formula, system, functional, remark, non-specularity 1 − p of electron scattering (0 if specular), "slope of film resistivity versus inverse thickness per surface, thick-film limit [μΩ cm nm]", defect cross-section for diffuse scattering [Å²], "increase in ρt over the clean surface, normalized to 1 defect per nm² [μΩ cm nm]"
fcc Ir(111) with one surface Ir vacancy per cell, 102 Å² surface cell, LAK + Boltzmann transport, the same calculation in r2SCAN missed its lab check, 0.686, 4.06, 21.3, 1.26